Computed values

formula	symmetry	system	method	remark	result
hexagonal cobalt nickel indium antimonide (CoNi₂InSb)	P6̄m2	point defect Sn_In, 1 in every 6 substituted	DFT (PBEsol)	doubtful	net spin moment of the cell 2.19 μB
triclinic Au1 I4 Na1 O12	P1	point defect Ge_I (site 2 of 4), 1 in every 8 substituted	vdW-DF-C09	-	net spin moment of the cell 1 μB; largest spin moment on one atom 0.258 μB
hexagonal La₂O₃	P3̄m1	point defect Pb_La, 1 in every 18 substituted	PBEsol+U	-	net spin moment of the cell 1 μB; largest spin moment on one atom 0.232 μB
tetragonal ordered In₀.₄Al₀.₆P	I4̄m2	point defect Sn_P (next to 4 In), 1 in every 25 substituted	DFT (PBEsol)	doubtful: the moment doesn't fit the electron count, so bands are partly filled on this k-mesh	net spin moment of the cell 0.561 μB; largest spin moment on one atom 0.078 μB